When CoNi3Si8 in P4/mmm (-1% biaxial strain in the (001) plane) is calculated with GFN1-xTB (tight binding), the strain energy per atom is 1.087 meV per atom and the mean biaxial stress (tension positive) is -0.710 GPa. When Cu2InAlO4 in P-3m1 (+1.6% biaxial strain in the (0001) plane) is calculated with SevenNet-0+D3(BJ) (machine-learned potential), the strain energy per atom is 3.723 meV per atom and the mean biaxial stress (tension positive) is 3.079 GPa. We ran rigid-ion Morse (force field) on CaO6SrTi2 in Cmcm (+2% (001) biaxial strain) and found that its strain energy per atom is 7.427 meV per atom and its mean biaxial stress (tension positive) is 4.984 GPa. When Cd6HgTe7 in R3m (uniaxially strained by +1.5% along [0001]) is calculated with RPBE, the strain energy per atom is 0.969 meV per atom and the uniaxial normal stress (compression negative) is 0.589 GPa. We ran PBEsol on CGe3Si3Sn in Cm (uniaxially strained by -1% along [100]) and found that its strain energy per atom is 0.965 meV per atom and its uniaxial normal stress (compression negative) is -1.565 GPa. We ran PBEsol on MoSi6W2 in C222 (uniaxially strained by +0.75% along [100]) and found that its strain energy per atom is 0.899 meV per atom and its uniaxial normal stress (compression negative) is 2.930 GPa. When BaHfZn2 in P4/mmm (uniaxial [110] strain of +2%, laterally clamped) is calculated with SevenNet-l3i5 (machine-learned potential) (remark: doubtful: it relaxed to a cell whose proportions differ from the given one's by over 8%), the strain energy per atom is 2.773 meV per atom and the uniaxial normal stress (compression negative) is 1.761 GPa. We ran PBE+D3(BJ) on Sb2Te3 in Pnma (+1% (100) biaxial strain) and found that its strain energy per atom is 1.246 meV per atom and its mean biaxial stress (tension positive) is 0.635 GPa. We ran SevenNet-0 (machine-learned potential) on ZrW2TiSi4 in Pmm2 (+1% biaxial strain in the (100) plane, other dimensions held) and found that its strain energy per atom is 4.766 meV per atom and its mean biaxial stress (tension positive) is 4.557 GPa. When Ca2PbF6 in P-3m1 (+1% biaxial strain in the (11-20) plane) is calculated with SevenNet-0 (machine-learned potential), the strain energy per atom is 0.949 meV per atom and the mean biaxial stress (tension positive) is 0.984 GPa. We ran GFN1-xTB (tight binding) on Si11Sn in Cm (+1.5% (001) biaxial strain) and found that its strain energy per atom is 4.039 meV per atom and its mean biaxial stress (tension positive) is 1.870 GPa. We ran r2SCAN on cubic BaZrO3 in Pm-3m (-2.4% uniaxial strain along [110]) and found that its strain energy per atom is 7.118 meV per atom and its uniaxial normal stress (compression negative) is -6.064 GPa. When a 2D form of Sb2Se2Te (biaxial in-plane strain ε = +3%) is calculated with PBE, the strain energy per atom is 13.10 meV per atom and the mean in-plane 2D stress (positive = tensile) is 2.252 N/m. We ran LDA on vacancy-ordered double perovskite Cl6Cs2Sn (uniaxially strained by +0.8% along [001]) and found that its strain energy per atom is 0.105 meV per atom and its uniaxial normal stress (compression negative) is 0.151 GPa. We ran PET-OMAD-S (machine-learned potential) on NbSb2 in C2/m (-3.6% biaxial (010) strain at constant perpendicular cell length) and found that its strain energy per atom is 51.17 meV per atom and its mean biaxial stress (tension positive) is -11.38 GPa. When O7ScSi2Y in C2 (+1.2% (001) biaxial strain) is calculated with r2SCAN, the strain energy per atom is 2.503 meV per atom and the mean biaxial stress (tension positive) is 2.731 GPa. When CaClF in P4/nmm (-0.75% (001) biaxial strain) is calculated with optB88-vdW, the strain energy per atom is 0.531 meV per atom and the mean biaxial stress (tension positive) is -0.638 GPa. We ran PBE+D3(BJ) on In4S2SeTe in R3m (+2.25% shear, axes [1-100] and [0001]) and found that its strain energy per atom is 0.478 meV per atom and its shear stress component is 0.229 GPa. When HfO4Si in P2 (uniaxially strained by -2.25% along [010]) is calculated with r2SCAN, the strain energy per atom is 1.750 meV per atom and the uniaxial normal stress (compression negative) is -1.248 GPa. When S3W in Pm-3m (-2.4% (111) biaxial strain) is calculated with PET-OMAD-S (machine-learned potential), the strain energy per atom is 8.400 meV per atom and the mean biaxial stress (tension positive) is -2.262 GPa. When rutile O2Ti (uniaxially strained by +1.5% along [110]) is calculated with PBEsol, the strain energy per atom is 2.666 meV per atom and the uniaxial normal stress (compression negative) is 5.840 GPa. When Ge3Si in P-4m2 (+4.5% shear, axes [100] and [001]) is calculated with vdW-DF, the strain energy per atom is 8.474 meV per atom and the shear stress component is 2.430 GPa. We ran EAM (force field) on Co2PtNi2 in R3m (+3.6% biaxial strain in the (11-20) plane, other dimensions held) and found that its strain energy per atom is 35.15 meV per atom and its mean biaxial stress (tension positive) is 12.13 GPa. When Ti2TaVC4 in C2/m (-3% biaxial strain in the (001) plane) is calculated with GFN1-xTB (tight binding), the strain energy per atom is 34.06 meV per atom and the mean biaxial stress (tension positive) is -22.61 GPa. When Fe2Mn in P-3m1 (-3% (0001) biaxial strain) is calculated with PET-OMat-S (machine-learned potential), the strain energy per atom is 26.65 meV per atom and the mean biaxial stress (tension positive) is -12.88 GPa. When MgO6Zn5 in P-4m2 (uniaxially strained by -1.5% along [100]) is calculated with rigid-ion Morse (force field), the strain energy per atom is 0.845 meV per atom and the uniaxial normal stress (compression negative) is -1.579 GPa. We ran revPBE on GeNa2Zn in Cmcm (+3.6% shear, axes [010] and [100]) and found that its strain energy per atom is 0.999 meV per atom and its shear stress component is 0.354 GPa. When Mg2O5Zn3 in Imm2 (-0.75% (001) biaxial strain) is calculated with PBEsol, the strain energy per atom is 0.456 meV per atom and the mean biaxial stress (tension positive) is -0.750 GPa. When CdMg3O8Zn4 in Pm (+3% (001) biaxial strain) is calculated with MACE-MPA-0+D3(BJ) (machine-learned potential), the strain energy per atom is 11.55 meV per atom and the mean biaxial stress (tension positive) is 4.601 GPa. We ran PET-OMat-S+D3(BJ) (machine-learned potential) on InN5Sc4 in Immm (+1.5% biaxial (100) strain at constant perpendicular cell length) and found that its strain energy per atom is 7.585 meV per atom and its mean biaxial stress (tension positive) is 6.830 GPa. When Ti12In2TlSn in P-6m2 (+1.5% uniaxial strain along [0001]) is calculated with PW91 (remark: doubtful: it includes the strain energy of another functional's geometry), the strain energy per atom is -1.604 meV per atom. We ran MACE-MPA-0 (machine-learned potential) on Li3FeN2 in Ibam (+3.6% shear strain between [001] and [100]) and found that its strain energy per atom is 1.708 meV per atom and its shear stress component is 1.624 GPa.